DFT results

compound  space group  method  per-atom electron population of the occupied S(3p) states  occupied S 3p band centre relative to EF [eV]
AgMnCrS4  Imma  r2SCAN  4.7  -3.50